DFT results

Formula, Symmetry, Functional, Result
HgCdTe2, R3m, r2SCAN+rVV10, calculated density 6.80 g cm⁻³; energy above the lowest-energy combination of other phases 2 meV/atom; cohesion energy 2.10 eV/atom
niobium cobalt antimonide Nb4Co5Sb5, "I-4, No. 82", DFT-HSE06, theoretical band gap 1.5 eV